DFT results

HSE06+D3(BJ) gives O at an interstitial site near the interface between the MoS2 monolayer and its amorphous SiO2 overlayer (0.1 Å into the monolayer MoS2 from interface 1, bonded to 1 S at charge 0, bonded to 1 S at charge -2, Fermi level at the VBM of monolayer MoS2, against O2 molecules) (remark: one site in one model; includes a wider rearrangement of the stack; not converged with the cell's size; not checked against measurements) a formation energy (charge -2) of 3.86 eV. HSE predicts that interstitial O near the interface of amorphous Al2O3 on amorphous InGaZn4O7 (0.3 Å into the amorphous Al2O3 from interface 2, bonded to 3 Al at charge 0, bonded to 3 Al at charge -2, Fermi level at the VBM of amorphous InGaZn4O7, against O2 molecules) (remark: one site in one model; the defect moves or rebonds away from this site; not converged with the cell's size; not checked against measurements) has a formation energy (charge -1) of 2.54 eV and a formation energy (charge -2) of 3.95 eV. optB88-vdW//rev-vdW-DF2 predicts that CHCHCCHCH/Rh(100) (remark: the same calculation in rev-vdW-DF2 missed its lab check) has a formation energy (against CH4(g) and H2(g)) of 3.90 eV. HSE gives interstitial O near the interface of Al2O3 on Al0.25Ga0.75N(0001) (0.5 Å into the Al0.25Ga0.75N from interface 1, the Ga face, (0001), of Al0.25Ga0.75N against Al2O3, bonded to 1 Al + 3 Ga at charge +2, bonded to 1 Al + 2 Ga at charge -2, Fermi level at the VBM of Al0.25Ga0.75N, against O2 molecules) (remark: one site in one model; includes a wider rearrangement of the stack; the defect moves or rebonds away from this site; not checked against measurements) a formation energy (charge +2) of -1.50 eV and a formation energy (charge +1) of -0.61 eV. HISS gives O_i near the SiO2/4H-SiC(1-100) interface (5.5 Å into the 4H-SiC from interface 2, bonded to 1 C + 1 Si at charge 0, bonded to 4 Si at charge -2, Fermi level at the VBM of 4H-SiC, against O2 molecules) (remark: one site in one model; not checked against measurements) a formation energy (charge 0) of 1.05 eV and a formation energy (charge -1) of 5.04 eV. RPBE//rev-vdW-DF2 predicts that BH2 adsorbed on Ir(211) precovered with hexafluoroacetylacetonate at 1.6 per nm² (1.82 nm² cell, hfac: hexafluoroacetylacetonate) (remark: the same calculation in rev-vdW-DF2 missed its lab check on clean surfaces; an adsorbed state may be short-lived) has a formation energy (against BH3(g) and H2(g)) of -1.65 eV. optB88-vdW//rev-vdW-DF2 predicts that AlH(N(CH3)3) adsorbed on Al/Cu-terminated θ-CuAl2(101) (remark: the same calculation in rev-vdW-DF2 missed its lab check) has a formation energy (against Al(s), CH4(g), NH3(g) and H2(g)) of 1.34 eV. DD-PBE0 predicts that hydrogen interstitial defect in amorphous In-Hf-Zn oxide of metal composition In:Hf:Zn = 3:1:2 (mean over sites, Fermi level at the conduction band minimum, against ½H2) (remark: a learned potential made the glass; not checked against measurements; some of its traps are shallow in r2SCAN, and may ionise in a larger cell) has a formation energy (charge -1) of 0.05 eV.